Simulation summary

a mean-field microkinetic model on rev-vdW-DF2 (worse than guessing on published processes) gives thermal ALD of RuAl on Al/Ru-terminated RuAl(110) from Ru(dmbd)(CO)3, then AlH(CH3)2 (doses: 10 Pa for 2 s then 100 Pa for 10 s, with 5 s purges, dmbd: 2,3-dimethylbutadiene) (remark: this model missed its lab check; the model has no sink for the precursor's carbon, so any that stays limits growth; the cycles deposit an excess of the co-reactant's metal, with solid C favoured; the co-reactant alone keeps depositing its own metal) a net Al loading per cycle at T = 200 °C of 4.1 atoms/nm², a net Ru loading per cycle at T = 200 °C of 0.00 atoms/nm², a net Al loading per cycle at T = 300 °C of 850 atoms/nm², a net Ru loading per cycle at T = 300 °C of 0.016 atoms/nm², a net Al loading per cycle at T = 400 °C of 5500 atoms/nm² and a net Ru loading per cycle at T = 400 °C of 0.00 atoms/nm².
a mean-field microkinetic model on optB88-vdW//rev-vdW-DF2 (worse than guessing on published processes) gives ABC-type thermal ALD of Ni2Al3 (A = Ni(Me-amd)2, B = Al(CH3)2Cl, C = H2) on Ni2Al3(10-11) with Al termination (doses: 10 Pa for 2 s then 100 Pa for 10 s then 100 Pa for 10 s, with 5 s purges, Me-amd: N,N'-dimethylacetamidinate) (remark: this model missed its lab check; growth from the precursor alone may be false; the precursor already loosens a ligand as it lands; the model has no sink for the precursor's carbon, so any that stays limits growth; saturation is unsure, as dense layers rebuild the surface; self-limited growth, with solid C favoured; the amount may depend on the film's assumed reach) a net Al loading per cycle at T = 300 °C of 3.3 atoms/nm² and a net Ni loading per cycle at T = 300 °C of 2.3 atoms/nm².